Crystal  Case  Method  Remark  Result
titanium disilicide/silicon(111) interface, with interfacial F  -  r²SCAN with HSE06 band edges  this method failed its lab check  electron barrier height 0.36 eV; hole barrier height 0.76 eV
NiAs-type rhodium monotelluride (10$\bar{1}$1)/monoclinic Bi$_2$Se$_3$O$_{10}$(11$\bar{1}$)  -  r²SCAN+rVV10 with HSE06 band edges  this method failed a lab check: a barrier's change between two metals on one substrate  hole barrier height 2.97 eV
cubic cobalt disilicide (110)/tetragonal silver indium sulfide (101)  -  r²SCAN+rVV10  this method failed a lab check: work of separation  interfacial work of separation 1.24 J m-2
chalcopyrite copper aluminum ditelluride (110)/tetragonal copper gallium telluride (110) junction  -  r²SCAN+rVV10 with dielectric-dependent hybrid r²SCAN band edges  this method missed its lab check  conduction band offset E$_c$(CuAlTe$_2$) − E$_c$(CuGaTe$_2$) 0.76 eV
trigonal nickel ditelluride (0001)/indium monoselenide (0001) (P$\bar{6}$m2)  -  r²SCAN+rVV10  this method failed a lab check: work of separation  interfacial work of separation 0.32 J m-2
tetragonal Nb$_5$Ge$_3$(110)/D022 NbGa$_3$(101)  -  r²SCAN+rVV10  -  interfacial work of separation 3.78 J m-2; d$_{min}$ (film–substrate) 2.54 Å; junction contact potential -0.58 eV
hexagonal carbon(0001)/orthorhombic V$_2$B$_3$(111)  -  r²SCAN+rVV10  -  interfacial work of separation 0.45 J m-2; d$_{min}$ (film–substrate) 2.49 Å; junction contact potential -0.56 eV
Pb$_{0.5}$Ba$_{0.5}$TiO$_3$/lead metastannate heterojunction on PbSnO$_3$(001)  -  a dielectric-dependent hybrid + SOC  -  valence band offset E$_v$(Pb0.5Ba0.5TiO3) − E$_v$(PbSnO3) 0.041 eV; theoretical energy gap of Pb0.5Ba0.5TiO3 2.653 eV; theoretical energy gap of PbSnO$_3$ 3.003 eV
B-terminated titanium diboride (0001)–gold(001) interface  -  r²SCAN+rVV10  -  interfacial work of separation 2.99 J m-2; W$_{adh}$ (upper limit 2 × metal surface energy) 2.79 J m-2; θ$_c$ 0 degrees; film–substrate separation 2.06 Å
ScSi on Si(110), with segregated Se  -  r²SCAN with HSE06 band edges  this method failed its lab check  electron barrier height 0.35 eV; hole barrier height 0.77 eV
substitutional Pb on Ge or Si sites at the Ge/Si$_{0.25}$Ge$_{0.75}$(001) interface  1.59×10¹⁴ cm⁻²  r2SCAN  the alloy is an ordered stand-in  energy with respect to the main interfacial site when replacing Ge in the first atomic layer of germanium 0.01 eV; solute energy relative to the main interface site (Ge site, second atomic layer on the Ge side) 0.00 eV; relative energy E$_{rel}$ on an interior Ge lattice site (main interface site taken as zero) 0.01 eV
P-3m1 SrMg2Bi2(0001) on Pnna BiTaO4(010)  -  r²SCAN+rVV10  -  interfacial work of separation 1.75 J m-2; d$_{min}$ (film–substrate) 1.94 Å; interfacial dipole energy 0.99 eV